Calculations on AlBiMgTe2Zn [P3m1] with r²SCAN+rVV10 yield a bulk modulus of 45 GPa.
With DFT (r2SCAN), we obtain for NaAg3Sc4S8 [R3m] a bulk modulus of 67 GPa.
With r²SCAN+rVV10, we obtain for KMgHF2 [P63/mmc] a bulk modulus of 59 GPa.
Calculations on the Ba-Pd-Cu compound Ba5Pd4Cu4 [Pmma] with r²SCAN+rVV10 yield a bulk modulus of 44 GPa.
Calculations on the Er-Hg compound ErHg2 [P6/mmm] with DFT (r2SCAN) yield a bulk modulus of 77 GPa.
Calculations on Mg5Al16O3 [I4mm] with DFT (r2SCAN) yield a bulk modulus of 74 GPa.
With DFT (r2SCAN), we obtain for AsK2S4Sb [Pc] a bulk modulus of 15 GPa.
Calculations on cesium manganese oxide (Cs3MnO4) [Pnma] with r²SCAN+U yield a bulk modulus of 30 GPa.
Calculations on NiAs-type SeTi [P63/mmc] with r²SCAN+D4 yield a bulk modulus of 83 GPa.
Calculations on Ag2GeTe4Zn [I-4] with DFT (r2SCAN) yield a bulk modulus of 46 GPa.
Calculations on Cs2Ge2Te5 [C2/c] with r²SCAN+rVV10 yield a bulk modulus of 11 GPa.
With r²SCAN+U, we obtain for LiBeCr(PO4)2 [P3] a bulk modulus of 142 GPa.
Calculations on CaTaB4 [P6/mmm] with DFT (r2SCAN) yield a bulk modulus of 200 GPa.
With DFT (r2SCAN), we obtain for LaNb3O8 [Pmma] a bulk modulus of 185 GPa.
With r²SCAN+U, we obtain for lanthanum copper oxide (La2Cu2O5) [Pbam] a bulk modulus of 113 GPa.
Calculations on O21Sc4Si6Y2 [C2/m] with DFT (r2SCAN) yield a bulk modulus of 163 GPa.